{"compound": "orthorhombic ZrNb₂Ti₃Ge₂Si", "space_group": "No. 38", "method": "MS-B86bl", "remark": "doubtful: it includes the strain energy of another functional's geometry", "energy of mixing ΔE_mix (reference states: Zr₃Ti₃Ge₂Si and Nb₃Ti₃Ge₂Si, both in space group P6̄2m) [meV per atom]": -10.05}